When Li2Ti7Nb6O30 (P3) (-4.5% uniaxial strain along [1-100], other dimensions held) is calculated with SCAN+rVV10 (remark: doubtful), the harmonic mean of the directional hole effective masses is 2.988 m_e.

When C24H16F4I2N2 (P-1) is calculated with MS-PBEl, the harmonic mean of the directional hole effective masses is 2.981 m_e.

When Hf3S5Se (Cm) (sheared by +2.25% between the [010] and [100] axes) is calculated with r2SCAN+D3(BJ), the harmonic mean of the directional hole effective masses is 0.408 m_e, the E(ε) − E(0) is 0.848 meV atom⁻¹ and the shearing stress (τ) is 0.539 GPa.

When YAgSe2 (C2/m) (+3% biaxial strain in the (100) plane) is calculated with DFT-PBEsol, the harmonic mean of the directional hole effective masses is 0.391 m_e, the E(ε) − E(0) is 10.61 meV atom⁻¹ and the mean in-plane stress σ∥ (positive = tensile) is 2.328 GPa.

We ran DFT-r2SCAN on Au2Al2SeS3 (C2) (using the Ag2Al2SeS3 cell parameters) and found that its harmonic mean of the directional hole effective masses is 0.674 m_e, its arithmetic mean of the Voigt and Reuss shear moduli is 18.02 GPa, its VRH Young's modulus is 45.92 GPa, its Poisson's ratio (Hill) is 0.274 and its isotropic aggregate VP is 3.135 km s⁻¹.

When SnZn6S7 (R3m) is calculated with DFT-PBEsol (remark: doubtful: the gap is so narrow that the bands may be inverted), the harmonic mean of the directional hole effective masses is 0.543 m_e.

We ran DFT-PBEsol on CsBaP (P4/nmm) and found that its harmonic mean of the directional hole effective masses is 1.000 m_e, its arithmetic mean of the Voigt and Reuss shear moduli is 5.15 GPa, its VRH Young's modulus is 13.96 GPa, its C11 is 28.11 GPa and its C12 is 4.63 GPa.

We ran TASK on B1 AlN (under uniaxial strain of +1.5% in the [001] direction, other dimensions fixed) and found that its harmonic mean of the directional hole effective masses is 0.615 m_e.

When ZnAl2Se4 (R-3m) is calculated with DFT (LDA), the harmonic mean of the directional hole effective masses is 0.627 m_e.

We ran DFT-r2SCAN on SnGeSc4Se8 (R3m) and found that its harmonic mean of the directional hole effective masses is 0.767 m_e.

We ran DFT-HSE06 on BTe (Fmm2) (sheared by +3.38% between the [010] and [100] axes) (remark: doubtful) and found that its harmonic mean of the directional hole effective masses is 0.280 m_e.

When C6H3Cl3 (C2/c) (at 2 GPa) is calculated with rVV10, the harmonic mean of the directional hole effective masses is 1.505 m_e.

We ran HLE17 on BaPbHgO2I2 (Cm) and found that its harmonic mean of the directional hole effective masses is 1.734 m_e.

We ran optB88-vdW on wurtzite CdSe (uniaxial strain ∥ [1-100]: -2.4%) and found that its harmonic mean of the directional hole effective masses is 0.138 m_e, its E(ε) − E(0) is 1.910 meV atom⁻¹ and its uniaxial stress (+ tensile, − compressive) is -0.811 GPa. In the lab, unstrained CdSe (P63mc) shows a hole mass of 0.6 m_e (density-of-states).

We ran DFT-HSE06 on C4H24Cl2N8NiO8Se4 (P-1) (using the C4H24Cl2N8NiO8S4 cell parameters) and found that its harmonic mean of the directional hole effective masses is 2.182 m_e and its highest spin magnetic moment among all atomic sites is 1.650 Bohr magnetons.

When C20H14N2 (P-1) (3 GPa) is calculated with DFT (LDA), the harmonic mean of the directional hole effective masses is 2.542 m_e.

When SrCdF4 (Cmcm) is calculated with DFT-r2SCAN (remark: doubtful), the harmonic mean of the directional hole effective masses is 2.682 m_e.

We ran DFT-r2SCAN on HfZrSiO6 (I4mm) and found that its harmonic mean of the directional hole effective masses is 1.022 m_e.

We ran optPBE-vdW on TiO2 (I41/a) (on the lattice of NbO2) and found that its harmonic mean of the directional hole effective masses is 2.118 m_e. Experimentally, unstrained TiO2 (anatase, I41/amd) has a hole mass of 0.8 m_e.

We ran r2SCAN+D4 on MgZn5S4Se2 (P3m1) (1 GPa) and found that its harmonic mean of the directional hole effective masses is 0.461 m_e.

We ran rVV10 on C6H5N3OSe (P21) (6 GPa) and found that its harmonic mean of the directional hole effective masses is 3.789 m_e.

We ran MGGAC on AcCd2BiO6 (R3) (-1.2% biaxial strain in the (0001) plane) and found that its harmonic mean of the directional hole effective masses is 2.849 m_e.

When KGaSe2 (I-42d) is calculated with DFT-PBEsol, the harmonic mean of the directional hole effective masses is 0.528 m_e, the C11 is 63.53 GPa, the C12 is 23.59 GPa, the C13 is 18.77 GPa and the C33 is 22.13 GPa.

We ran DFT-r2SCAN on MoInO4 (P-3m1) and found that its harmonic mean of the directional hole effective masses is 2.463 m_e.

We ran TASK on GaS (R-3m) (uniaxial strain ∥ [11-20]: +2.4%) and found that its harmonic mean of the directional hole effective masses is 0.594 m_e.

We ran DFT (LDA) on cubic SrTiO3 (Pm-3m) (+1.5% shear strain between [001] and [110]) (remark: doubtful) and found that its harmonic mean of the directional hole effective masses is 1.099 m_e.

We ran PBEsol+D3(BJ) on C4H12F4O2Se2Sn2 (P-1) (at 0.5 GPa) and found that its harmonic mean of the directional hole effective masses is 2.209 m_e.

We ran r2SCAN+rVV10 on NiPtO4 (P-3m1) (under uniaxial strain of -3% in the [0001] direction, other dimensions fixed) and found that its harmonic mean of the directional hole effective masses is 2.324 m_e, its E(ε) − E(0) is 1.696 meV atom⁻¹ and its uniaxial stress (+ tensile, − compressive) is -1.828 GPa.

We ran r2SCAN+D3(BJ) on BrI (Cmcm) (-1% biaxial strain in the (001) plane) (remark: doubtful) and found that its harmonic mean of the directional hole effective masses is 1.347 m_e.

We ran DFT-r2SCAN on MgBeSi2As4 (I-4) ((001)-plane biaxial strain: -1%) and found that its harmonic mean of the directional hole effective masses is 0.278 m_e, its E(ε) − E(0) is 1.560 meV atom⁻¹ and its mean in-plane stress σ∥ (positive = tensile) is -1.177 GPa.

When CuH (P63mc) is calculated with TPSS, the harmonic mean of the directional hole effective masses is 0.506 m_e.

We ran DFT-r2SCAN on BaCaBiBr (R-3m) (remark: doubtful) and found that its harmonic mean of the directional hole effective masses is 1.524 m_e.